compound & space group & case & functional & remark & substitution energy [eV] \\
\hline
Sn$_2$Sr$_3$O$_7$ & #63 & Au dopant on a Sn site, 1 out of 4 & GGA-PBEsol & doubtful: the cell's symmetry or starting geometry may have kept it from a lower structure & 6.0 \\
ordered AlP$_{0.75}$As$_{0.25}$ & #115 & Sn dopant on an Al site (next to 4 P), 1 out of 16 & GGA-PBEsol & doubtful & 1.8 \\
AlPtO$_4$ & #109 & S dopant on an O site (next to 2 Al and 1 Pt), 1 out of 16 & GGA-PBEsol & - & 3.2 \\
β-GaSe & P63/mmc & Nb substituting for Se, 1 in 16 & rVV10 & - & 4.3 \\
InRu$_3$Sc$_4$ & #123 & Zr dopant on a Sc site, 1 out of 16 & r²SCAN & - & -0.1 \\
Sn2S3Te & Pm & Ge substituting for Sn (site 2 of 4), 1 in 8 & rev-vdW-DF2 & doubtful: it includes the strain energy of another functional's geometry & 0.8 \\
LiNbO2 & P63/mmc & Cd substituting for Nb, 1 in 8 & vdW-DF2 & doubtful: it includes the strain energy of another functional's geometry & 5.8 \\
RuHfGe & #9 & Sn dopant on a Ge site (next to 3 Hf and 6 Ru), 1 out of 12 & r2SCAN+SOC & doubtful: it includes the strain energy of another functional's geometry & 1.1 \\
AlBN2 & P3m1 & Ge substituting for B, 1 in 9 & r²SCAN & - & 2.8 \\
CuSrGe & #129 & Li dopant on a Cu site, 1 out of 8 & GGA-PBEsol & - & -0.2 \\
Ge & #164 & vanadium at a substitutional site, 1 out of 36 & r2SCAN+D3(BJ) & doubtful & 1.9 \\
LaNiP & P63/mmc & O substituting for P, 1 in 12 & r2SCAN+rVV10 & - & 0.2 \\
AlZnY$_2$ & #38 & Cd dopant on a Zn site, 1 out of 6 & HSE06 & - & 0.1 \\
chalcopyrite InAgSe$_2$ & #122 & As dopant on an In site, 1 out of 8 & MACE-MPA-0 (machine-learned potential) & - & 1.8 \\
A15 Cr$_3$Si & - & Mn dopant on a Si site, 1 out of 8 & PET-OMat-S (machine-learned potential) & - & 1.3 \\
Rh & #225 & Mg at a substitutional site, 1 out of 27 & optB88-vdW & doubtful: it includes the strain energy of another functional's geometry & -0.8 \\
M'-type TaGdO$_4$ & - & Sn dopant on a Ta site, 1 out of 4 & PET-OMat-S (machine-learned potential) & - & 6.2 \\
NbTaSi$_2$P$_2$ & #99 & C dopant on a P site (next to 4 Nb, 4 P and 1 Ta), 1 out of 16 & r2SCAN+SOC & - & 3.2 \\
CdAs$_2$ & #98 & Zn dopant on a Cd site, 1 out of 8 & r²SCAN & - & 0.1 \\
SnHgAg$_2$S$_2$Te$_2$ & #5 & As dopant on a S site, 1 out of 8 & mBEEF & doubtful: it includes the strain energy of another functional's geometry & 0.9 \\
Pt4SSe5Te2 & P3m1 & P substituting for Se (site 1 of 5), 1 in 15 & r2SCAN+rVV10 & - & 0.3 \\
Pb$_2$AgClBr$_4$ & #12 & In dopant on a Pb site, 1 out of 6 & HSE06 & doubtful: it includes the strain energy of another functional's geometry & 1.1 \\
TaCuSrS$_4$ & #11 & Pd dopant on a Cu site, 1 out of 4 & r²SCAN & - & 0.8 \\
Al$_4$Ga$_3$ZnCa$_2$ & #115 & Sn dopant on a Ga site (4-fold site), 1 out of 12 & TM & doubtful: it includes the strain energy of another functional's geometry & 0.4 \\
Sn$_6$Ru$_4$Y & #121 & Si dopant on a Sn site (site 1 of 2), 1 out of 18 & LDA & doubtful: it includes the strain energy of another functional's geometry & -0.3 \\
r-Al$_2$Ti & - & W dopant on a Ti site, 1 out of 8 & PET-MAD-S 1.6 (machine-learned potential) & - & 1.1 \\
ZnHgSTe & #3 & As dopant on a Te site (next to 1 Hg and 3 Zn), 1 out of 6 & r2SCAN+D3(BJ) & - & 1.1 \\
GaMoTi & #107 & Zn dopant on a Ga site, 1 out of 9 & SG4 & doubtful: it includes the strain energy of another functional's geometry & 1.0 \\
EuHCl & #129 & La dopant on a Eu site, 1 out of 8 & PET-OMat-S (machine-learned potential) & - & 0.6 \\
CuCoIrSi & #216 & Au dopant on a Cu site, 1 out of 8 & rMS-RPBEl & doubtful: it includes the strain energy of another functional's geometry & 1.9 \\
Ta$_3$HfC$_4$ & #139 & Nb dopant on a Ta site (site 1 of 2), 1 out of 12 & r²SCAN & - & 0.1 \\
GaTi$_2$C MAX phase & #194 & Pt dopant on a Ga site, 1 out of 8 & r²SCAN & - & 0.1 \\